Calculated properties

crystal & case & theory & remark & Ge 3d5/2 core ionization energy (relative to the vacuum level of the surface with no adsorbate, calibrated using one experimental peak) [eV] & ΔE$_B$(Ge 3d5/2) relative to the substrate line [eV] \\
\hline
germanium (100) surface (2×1) whose dimers each carry one hydrogen atom and one OH group, with all the groups on the same side of the row & surface Ge atom (bonded to 3 Ge, and to Cl of the adsorbate; 1.7 Å below the adsorbate-free surface's top heavy atom) beside reacted HfCl4 (split into Cl3HHfO (with OH from the slab, on O) and Cl (on Ge)), 0.78 nm⁻² coverage & HSE06 ΔSCF on r2SCAN+rVV10 geometries & its lab check passed, but had no case like this; a 3p hole stands in for the 3d one; other products may be lower & 34.62 & 0.66 \\